Calculated properties

Q: What does PET-OMat-S (machine-learned potential) give for ordered Sn0.2Si0.8C [P3m1]?
A: The Hill shear modulus is 154.3 GPa, the aggregate Young's modulus Y (VRH) is 359.4 GPa, the elastic stiffness c11 is 391.5 GPa, the elastic stiffness c12 is 81.07 GPa, the elastic stiffness c13 is 46.18 GPa and the elastic stiffness c33 is 478.9 GPa.

Q: What does GFN1-xTB (tight binding) give for Si5Ge7 [P3]?
A: The Hill shear modulus is 36.97 GPa, the aggregate Young's modulus Y (VRH) is 95.30 GPa, the elastic stiffness c11 is 130.8 GPa, the elastic stiffness c12 is 52.80 GPa, the elastic stiffness c13 is 40.55 GPa and the elastic stiffness c33 is 147.1 GPa.

Task: estimate the SevenNet-l3i5 (machine-learned potential) result for LiGaS2 [P3m1].
Answer: Hill shear modulus 5.72 GPa, aggregate Young's modulus Y (VRH) 15.68 GPa, elastic stiffness c11 41.30 GPa, elastic stiffness c12 31.22 GPa, elastic stiffness c13 9.32 GPa and elastic stiffness c33 21.26 GPa

Task: estimate the DFT-LDA result for GaAlPN [Pmm2].
Answer: Hill shear modulus 66.00 GPa, aggregate Young's modulus Y (VRH) 168.0 GPa, Poisson's ratio (Voigt–Reuss–Hill average) 0.273, Vickers hardness H_V from an empirical formula 9.966 GPa, aggregate compressional wave velocity V_P 7.304 km/s and isotropic aggregate V_S 4.083 km/s

Q: What does PET-OMat-S (machine-learned potential) give for Nb2GaC MAX phase [P63/mmc]?
A: The Hill shear modulus is 96.76 GPa, the aggregate Young's modulus Y (VRH) is 244.8 GPa, the elastic stiffness c11 is 286.0 GPa, the elastic stiffness c12 is 96.09 GPa, the elastic stiffness c13 is 134.9 GPa and the elastic stiffness c33 is 260.8 GPa.

Task: estimate the MACE-MPA-0 (machine-learned potential) result for PbSrZr2O6 [Cm].
Answer: Hill shear modulus 50.25 GPa, aggregate Young's modulus Y (VRH) 133.0 GPa and energy relative to the Amm2 phase -3.90 meV atom⁻¹

Q: What does SevenNet-0 (machine-learned potential) give for In3Al2BAs6 [Cm]?
A: The Hill shear modulus is 22.67 GPa, the aggregate Young's modulus Y (VRH) is 60.02 GPa, the Poisson's ratio (Voigt–Reuss–Hill average) is 0.324, the Vickers hardness H_V from an empirical formula is 3.423 GPa, the aggregate compressional wave velocity V_P is 4.230 km/s and the isotropic aggregate V_S is 2.159 km/s.

Task: estimate the PET-MAD-S 1.6+D3(BJ) (machine-learned potential) result for CuAlTe2 [P3m1].
Answer: Hill shear modulus 21.10 GPa, aggregate Young's modulus Y (VRH) 55.87 GPa, elastic stiffness c11 85.61 GPa, elastic stiffness c12 42.78 GPa, elastic stiffness c13 29.17 GPa and elastic stiffness c33 102.5 GPa

Task: estimate the MACE-MPA-0 (machine-learned potential) result for Sc4Ir7Co [C2/m].
Answer: Hill shear modulus 76.98 GPa and aggregate Young's modulus Y (VRH) 206.0 GPa

Q: What does PET-OMAD-S (machine-learned potential) give for Cd3SnS4 [Pm-3m]?
A: The Hill shear modulus is 31.99 GPa, the aggregate Young's modulus Y (VRH) is 83.85 GPa, the Poisson's ratio (Voigt–Reuss–Hill average) is 0.310, the aggregate compressional wave velocity V_P is 4.434 km/s, the isotropic aggregate V_S is 2.325 km/s and the Debye temperature from elastic constants is 282.9 K.

Q: What does PET-MAD-S 1.6 (machine-learned potential) give for NbWCP [Pmma]?
A: The Hill shear modulus is 80.19 GPa, the aggregate Young's modulus Y (VRH) is 214.6 GPa, the Poisson's ratio (Voigt–Reuss–Hill average) is 0.338, the aggregate compressional wave velocity V_P is 5.724 km/s, the isotropic aggregate V_S is 2.832 km/s and the Debye temperature from elastic constants is 399.7 K.

Task: estimate the PET-OMat-S (machine-learned potential) result for ε-TaN [P-62m].
Answer: Hill shear modulus 179.3 GPa, aggregate Young's modulus Y (VRH) 450.6 GPa, elastic stiffness c11 514.8 GPa, elastic stiffness c12 216.2 GPa, elastic stiffness c13 167.9 GPa and elastic stiffness c33 644.7 GPa
In experiments on it, the Young's modulus is 575.65 GPa (ε, 293 K).

Task: estimate the Stillinger-Weber (force field) result for Hg4SSeTe2 [P3m1].
Answer: Hill shear modulus 16.25 GPa, aggregate Young's modulus Y (VRH) 43.88 GPa, elastic stiffness c11 70.07 GPa, elastic stiffness c12 38.86 GPa, elastic stiffness c13 35.87 GPa and elastic stiffness c33 77.36 GPa

Task: estimate the SevenNet-0 (machine-learned potential) result for CoNi3Si2 [Pmc21].
Answer: Hill shear modulus 50.23 GPa, aggregate Young's modulus Y (VRH) 137.8 GPa, Poisson's ratio (Voigt–Reuss–Hill average) 0.372, aggregate compressional wave velocity V_P 5.766 km/s, isotropic aggregate V_S 2.606 km/s and Debye temperature from elastic constants 394.7 K

Q: What does PET-MAD-S 1.6 (machine-learned potential) give for Ta2SiGe [Pmmm]?
A: The Hill shear modulus is 76.04 GPa, the aggregate Young's modulus Y (VRH) is 199.2 GPa, the Poisson's ratio (Voigt–Reuss–Hill average) is 0.310, the aggregate compressional wave velocity V_P is 4.834 km/s, the isotropic aggregate V_S is 2.537 km/s and the Debye temperature from elastic constants is 333.5 K.

Q: What does PET-OMat-S (machine-learned potential) give for Fe5Co3Mn2 [P4/mmm]?
A: The Hill shear modulus is 81.26 GPa, the aggregate Young's modulus Y (VRH) is 212.2 GPa, the elastic stiffness c11 is 243.4 GPa, the elastic stiffness c12 is 154.1 GPa, the elastic stiffness c13 is 150.4 GPa and the elastic stiffness c33 is 243.3 GPa.

Q: What does DFT (PBE) give for ZnSiO3 [R32]?
A: The Hill shear modulus is 79.13 GPa, the aggregate Young's modulus Y (VRH) is 210.9 GPa, the elastic stiffness c11 is 333.9 GPa, the elastic stiffness c12 is 205.0 GPa and the elastic stiffness c13 is 100.7 GPa.

Task: estimate the MACE-MPA-0 (machine-learned potential) result for ScTi3O4 [Cmmm].
Answer: Hill shear modulus 66.12 GPa and aggregate Young's modulus Y (VRH) 179.9 GPa

Q: What does PW91 give for In2AlPSb2 [P3m1] (remark: doubtful)?
A: The Hill shear modulus is 24.14 GPa, the aggregate Young's modulus Y (VRH) is 61.69 GPa, the elastic stiffness c11 is 80.54 GPa, the elastic stiffness c12 is 32.00 GPa, the elastic stiffness c13 is 24.79 GPa and the elastic stiffness c33 is 92.48 GPa.

Task: estimate the MACE-MPA-0 (machine-learned potential) result for Ni [Fm-3m] (started as Fmmm).
Answer: Hill shear modulus 94.92 GPa, aggregate Young's modulus Y (VRH) 248.4 GPa, elastic stiffness c11 290.1 GPa, elastic stiffness c12 179.1 GPa, elastic stiffness c44 136.0 GPa and energy relative to fcc 0.00 meV atom⁻¹
Experiment gives Ni (Fm-3m) a shear modulus of 76 GPa (fcc), a Young's modulus of 199.5 GPa (soft), a C11 of 247 GPa (fcc), a C12 of 147.3 GPa (fcc) and a C44 of 125 GPa (cubic, single crystal, 298 K).

Q: What does SevenNet-0 (machine-learned potential) give for Sr2HfTiO6 [Amm2] (started as Amm2)?
A: The Hill shear modulus is 72.92 GPa, the aggregate Young's modulus Y (VRH) is 184.5 GPa, the Poisson's ratio (Voigt–Reuss–Hill average) is 0.265, the aggregate compressional wave velocity V_P is 6.095 km/s, the isotropic aggregate V_S is 3.446 km/s and the Debye temperature from elastic constants is 479.7 K.

Q: What does PET-MAD-S 1.6 (machine-learned potential) give for Mg2BVO6 [R3]?
A: The Hill shear modulus is 74.94 GPa, the aggregate Young's modulus Y (VRH) is 189.7 GPa, the elastic stiffness c11 is 299.4 GPa, the elastic stiffness c12 is 91.68 GPa, the elastic stiffness c13 is 49.07 GPa and the elastic stiffness c33 is 249.5 GPa.

Q: What does PET-OMat-S (machine-learned potential) give for TiCoPt3Si10 [R3m]?
A: The Hill shear modulus is 39.20 GPa, the aggregate Young's modulus Y (VRH) is 106.9 GPa, the elastic stiffness c11 is 185.2 GPa, the elastic stiffness c12 is 105.0 GPa, the elastic stiffness c13 is 89.47 GPa and the elastic stiffness c33 is 246.8 GPa.

Q: What does PET-OMat-S+D3(BJ) (machine-learned potential) give for wurtzite InSb?
A: The Hill shear modulus is 16.69 GPa, the aggregate Young's modulus Y (VRH) is 43.62 GPa, the elastic stiffness c11 is 61.39 GPa, the elastic stiffness c12 is 31.42 GPa, the elastic stiffness c13 is 18.25 GPa and the elastic stiffness c33 is 80.81 GPa.
As measured, InSb (zincblende, F-43m) has a shear modulus of 24.2 GPa (isotropic polycrystal average) and a Young's modulus of 61.9 GPa (isotropic polycrystal average).